| crystal | space group | system | theory | result |
|---|---|---|---|---|
| Br$_6$CdCs$_2$Pb | Fm$\bar{3}$m | under biaxial strain of +1% in the (001) plane | PBE+D3(BJ) | m$_h$* (harmonic average over directions) 0.542 m_e; total energy per atom referenced to zero strain 1.225 meV per atom; average in-plane stress (σ$_{xx}$ + σ$_{yy}$)/2 (tensile > 0) 0.505 GPa |
| GeSb$_2$Te$_4$ | I$\bar{4}$m2 | - | rev-vdW-DF2 | relative energy vs. the R$\bar{3}$m polymorph 3.02 meV per atom |
| Ca3Ag3SbPAs | P-6 | +1% biaxial strain in the (0001) plane | DFT-PBEsol | total energy per atom referenced to zero strain 1.476 meV per atom; average in-plane stress (σ$_{xx}$ + σ$_{yy}$)/2 (tensile > 0) 1.143 GPa |
| AsGa$_4$N$_3$ | Pmm2 | under +0.75% shear between [010] and [100] | DFT (LDA) | density of states N(E) averaged over approximately E$_F$ ± 0.2 eV 0.088 states/eV per atom |